MgPb3S3Se [Cm] was studied in DFT (PBEsol), where its minimum optical phonon frequency ω_min at the Γ point (imaginary modes negative) equals 47.20 cm⁻¹.